DFT results

r2SCAN meta-GGA predicts that AlCa3O (space group Pm-3m) has an unscreened intraband plasma energy of 3.61 eV, an energy of the lowest plasmon mode of 1.20 eV, a width of the transparency window above the plasmon of 0.00 eV, a solar-weighted absorptance of an optically thick sample of 61 %, a luminous transmittance of a 10 nm thick film of 49 % and a mean imaginary part of the interband dielectric function from 800 to 2500 nm of 1.9.

r2SCAN+rVV10 predicts that Rb2Cr2US6 (space group C2/m) has a n(Rb 4p) per atom summed over filled states of 6.0, a Rb 4p-band center vs. VBM (occupied states) of -11.86 eV, a n(Cr 3d) per atom summed over filled states of 4.7, a Cr 3d-band center vs. VBM (occupied states) of -2.79 eV, a n(U 6d) per atom summed over filled states of 2.4 and a n(U 5f) per atom summed over filled states of 2.9.